Calculated properties

TiNbNi2Zn2 in P-3m1, (10-10) surface, 14.7 Å film / PET-OMat-S (machine-learned potential) / surface formation energy: 2.02 J m-2
CoPt3Ni2Al6 in C2/m, Ge substituting for Al (next to 2 Co, 2 Ni and 4 Pt), 1 in 12 / BEEF-vdW (remark: not the ground state) / electronic density of states near the Fermi level (within about 0.4 eV): 0.419 states/eV per atom / spin polarization ratio near the Fermi energy: -13.36 % / net spin magnetic moment per cell: 2.113 μ_B / largest atomic spin magnetic moment: 0.956 μ_B
intermetallic Ti₂Al in P6̄2m, no. 189, neutral Ti vacancy (next to 6 Al and 6 Ti), 36-atom supercell, Al-rich conditions / hybrid DFT (HSE06) (remark: doubtful: it includes the strain energy of another functional's geometry) / defect formation enthalpy ΔHf: 2.78 eV
intermetallic Sr₃NiAu in C2/m, no. 12 / DFT (PBEsol) / electronic density of states near the Fermi level (within about 0.2 eV): 0.921 states/eV per atom / Hill shear modulus: 11.37 GPa / Hill-averaged Young's modulus: 28.14 GPa / Poisson's ratio (Hill): 0.237 / longitudinal wave speed cL in a polycrystal: 2.503 km s⁻¹ / transverse acoustic velocity vT in polycrystalline form: 1.469 km s⁻¹
intermetallic Mg₄Pt₂PdAu in R3̄m, no. 166 / PET-OMat-S (machine-learned potential) / wavenumber of the lowest-lying optical phonon at the Brillouin zone centre (negative if imaginary): 61.88 cm⁻¹
Fe₄Co₃NiB₄ (iron cobalt nickel boride) in Amm2, no. 38 / DFT (r2SCAN) / electronic density of states near the Fermi level (within about 0.4 eV): 0.541 states/eV per atom / spin polarization ratio near the Fermi energy: -52.60 % / largest atomic spin magnetic moment: 2.575 μ_B
ordered Ge₀.₇₅Si₀.₂₅ (010) surface in Pmm2, no. 25, H-passivated thin film, t = 19.5 Å / vdW-DF3-opt2 / IP: 4.36 eV
MnCo2Al4 in R-3m, Fe substituting for Mn, 1 in 6 / DFT (r2SCAN) / unit cell dimension a: 4.069 Å / cell parameter along the c axis: 19.33 Å / mean distance between the dopant and its 14 nearest neighbours: 2.654 Å / volumetric strain based on volume per atom: -0.219 %
intermetallic BaLa₃ (110) surface in P4/mmm, no. 123, film thickness 5.2 Å / hybrid DFT (HSE06) / E_vac − EF: 2.37 eV
TiNbC in R3m, neutral Ti vacancy (site 1 of 2), 24-atom cell, from the pure elements / mBEEF (remark: doubtful: it includes the strain energy of another functional's geometry) / defect formation enthalpy ΔHf: 4.05 eV
Y₂CoS₂Te₂O₁₄ in P1̄, no. 2, La-for-Y substitution, 1 out of 4 / hybrid DFT (HSE06) (remark: doubtful: it includes the strain energy of another functional's geometry) / ΔE_sub: 0.03 eV
intermetallic La₃Ag₃Zn₈ in C2/m, no. 12, neutral Zn antisite on the La site (site 1 of 2), cell size N_atoms = 28 / DFT (r2SCAN) / average nearest-neighbor outward relaxation at the defect site: -0.072 Å / maximum change in position of a host atom: 0.417 Å
BeCu₂I₄ (beryllium copper iodide) in I4̄2m, no. 121, (101) facet, film thickness 10.5 Å / SG4 (remark: doubtful: it includes the strain energy of another functional's geometry) / surface formation energy: 0.08 J m-2
intermetallic Ti₂Co₂Al (100) surface in P4/mbm, no. 127, film thickness 10.1 Å / DFT (LDA) / electronic density of states near the Fermi level (within about 0.2 eV): 0.747 states/eV per atom
intermetallic Ru₂IrCuAl₄ in P4/mmm, no. 123 / r²SCAN+rVV10 / electronic density of states near the Fermi level (within about 0.4 eV): 0.298 states/eV per atom
MoRhPt in I4mm, (110) surface, 7.7 Å film / hybrid DFT (HSE06) / E_vac − EF: 4.82 eV